First-principles data

Within PBE0-D3(BJ)//ωB97X-D3(BJ), the complex formed between C<sub>6</sub>H<sub>5</sub>NH<sub>2</sub> and Si(NH<sub>2</sub>)(OSiH<sub>3</sub>)<sub>3</sub> in the gas phase before they react to yield NH<sub>3</sub> and Si(OSiH<sub>3</sub>)<sub>3</sub>(NHC<sub>6</sub>H<sub>5</sub>) (singlet; second reactant: a molecular model of an amino group on oxide; surface modeled: silicon oxynitride) (remark: not checked against measurements) is found to have an enthalpy relative to the separated reactants at 298 K of -29.1 kJ/mol.
Within PW6B95-D3(BJ)//ωB97X-D3(BJ), the reactant complex of the gas-phase abstraction Ir(EtCp)(cod) + OH → Ir(cyclo[C(CH2CH2)CHCHCHCH])(cod) + H2O (doublet; cod: 1,5-cyclooctadiene) (remark: not checked against measurements) is found to have an enthalpy relative to the separated reactants at 298 K of -58.7 kJ/mol.